Within PBEsol, a Mo dopant on an Al site in AlNbO6Sr2 (space group Fm-3m, #225) (1 in 4) is found to have a ΔE_sub of 4.27 eV.
Within r2SCAN, a Co dopant on a Bi site (next to 6 Te) in Bi3STe2 (space group P-3m1, #164) (1 in 18) (remark: doubtful: it includes the strain energy of another functional's geometry) is found to have a ΔE_sub of 1.49 eV.
Al substituting for In (12-fold site) in HfCoIn5 (space group P4/mmm) (1 in 20) was studied in rMS-RPBEl (remark: doubtful: it includes the strain energy of another functional's geometry), where its ΔE_sub equals -0.13 eV.
Nb substituting for Hf in Hf2Ni9As (space group P4/mmm) (1 in 8) was studied in PBEsol, where its ΔE_sub equals 1.00 eV.